DFT results

With r2SCAN+rVV10, we obtain for trigonal calcium magnesium gold phosphide Ca3Mg2Au2P4 [P-3m1] a plasmonic quality −ε1/ε2 at 633 nm of 0.00, a reflectance at 633 nm of 34 %, a transmittance of daylight through a film 10 nm thick of 40 % and a contrast of the reflectance between polarisations at 633 nm of 1 points.
Calculations on orthorhombic tantalum ruthenium phosphide TaRuP [Pnma] with r²SCAN yield a plasmonic quality −ε1/ε2 at 633 nm of 0.00, a reflectance at 633 nm of 57 %, a transmittance of daylight through a film 10 nm thick of 15 % and a contrast of the reflectance between polarisations at 633 nm of 7 points.
Calculations on orthorhombic CsZnSbTe3 [Cmcm] with r2SCAN+rVV10 yield a plasmonic quality −ε1/ε2 at 633 nm of 0.00, a reflectance at 633 nm of 42 %, a transmittance of daylight through a film 10 nm thick of 35 % and a contrast of the reflectance between polarisations at 633 nm of 14 points.
Calculations on Sr2Sb [I4/mmm] with r²SCAN yield a plasmonic quality −ε1/ε2 at 633 nm of 0.00, a reflectance at 633 nm of 26 % and a transmittance of daylight through a film 10 nm thick of 56 %.
With r²SCAN, we obtain for orthorhombic zirconium platinum silicide ZrPtSi [Pnma] a plasmonic quality −ε1/ε2 at 633 nm of 0.00, a reflectance at 633 nm of 55 % and a transmittance of daylight through a film 10 nm thick of 22 %.
Calculations on orthorhombic hafnium palladium silicide HfPdSi [Pnma] with r²SCAN yield a plasmonic quality −ε1/ε2 at 633 nm of 0.00, a reflectance at 633 nm of 57 %, a transmittance of daylight through a film 10 nm thick of 21 %, a contrast of the reflectance between polarisations at 633 nm of 6 points, a mean ε2 of the transitions between bands from 800 to 2500 nm of 27.9 and a mean absorption of a small sphere in water from 700 to 1350 nm of 3.2 μm² per μm³.
With r2SCAN+rVV10, we obtain for HfZrCl2 [R3m] a plasmonic quality −ε1/ε2 at 633 nm of 0.00 and a reflectance at 633 nm of 31 %.
With r²SCAN, we obtain for cubic yttrium platinum bismuth (YPtBi) [F-43m] a plasmonic quality −ε1/ε2 at 633 nm of 0.00, a reflectance at 633 nm of 49 % and a transmittance of daylight through a film 10 nm thick of 21 %.
With r2SCAN+rVV10, we obtain for coloradoite (mercury(II) telluride) a plasmonic quality −ε1/ε2 at 633 nm of 0.00, a reflectance at 633 nm of 42 %, a transmittance of daylight through a film 10 nm thick of 36 % and a contrast of the reflectance between polarisations at 633 nm of 0 points.